Calculated properties

* orthorhombic B2 K3 O6 Sc1 (Pnnm): r2SCAN0, of the electrons alone, at long wavelengths optical anisotropy Δn 0.074, refractive index n 1.635
* zinc-blende BeTe: HSE06, of the electrons alone, at long wavelengths optical anisotropy Δn 0.000, refractive index n 2.609 [experimental value: refractive index 2.65 (at 589 nm)]
* orthorhombic Al6 Ba2 O11 (Pnnm): PBE0, of the electrons alone, at long wavelengths optical anisotropy Δn 0.019, refractive index n 1.712
* CsGaS₂-mC16: r2SCAN, of the electrons alone, at long wavelengths optical anisotropy Δn 0.227, refractive index n 1.879
* monoclinic As2 O7 Zn2 (C2/c): r2SCAN, of the electrons alone, at long wavelengths optical anisotropy Δn 0.035, refractive index n 1.835
* monoclinic ordered In₀.₅Ga₁.₅O₃ (Cm): r2SCAN, of the electrons alone, at long wavelengths optical anisotropy Δn 0.055, refractive index n 1.970
* rhombohedral Gd1 I6 K2 Tl1 (R3): HSE06, on the structure from r2SCAN+rVV10, of the electrons alone, at long wavelengths optical anisotropy Δn 0.023, refractive index n 1.846